First-principles data

cubic ZrRu(110)/orthorhombic YF3(111) interface by r2SCAN+rVV10 with HSE06 band edges (remark: this method failed a lab check: a barrier's change between two metals on one substrate) → n-type Schottky barrier height 3.58 eV, p-type Schottky barrier height 6.73 eV
tetragonal Ba2OTe(001)/hexagonal MgTe(10-10) junction by r2SCAN+rVV10 with HSE06 band edges → valence band offset Ev(Ba2OTe) − Ev(MgTe) 0.39 eV, conduction band offset Ec(Ba2OTe) − Ec(MgTe) -0.30 eV
monoclinic Cu6Sn5(001)/rhombohedral GeTe(11-20) interface by r2SCAN+rVV10 with HSE06 band edges (remark: this method failed a lab check: a barrier's change between two metals on one substrate) → n-type Schottky barrier height 0.73 eV
YGa2 on GaSb(001) by r²SCAN → interface energy E_int 0.38 J m-2
Si0.28125Ge0.71875/Si on Si0.25Ge0.75(001) by HSE06 + spin-orbit coupling → conduction band offset Ec(Si) − Ec(Si0.28125Ge0.71875) -0.664 eV, valence band offset Ev(Si0.28125Ge0.71875) − Ev(Si) 0.375 eV, calculated bandgap of Si0.28125Ge0.71875 0.917 eV, calculated bandgap of Si 0.627 eV
a-Be0.9Hf0.1O1.1 gate dielectric on GaN by r2SCAN with hybrid band edges (remark: a learned potential made the glass) → valence band offset (hole barrier) 1.853 eV
cubic CdSe(110) on top of cubic PbSe(110) by r2SCAN+rVV10 → W_sep 0.79 J m-2, shortest interatomic distance across the interface 2.68 Å, interfacial dipole shift 0.47 eV
Cmcm CaAg(010) on P-3m1 Nd2O2Se(0001) by r2SCAN+rVV10 (remark: this method failed a lab check: work of separation) → W_sep 0.77 J m-2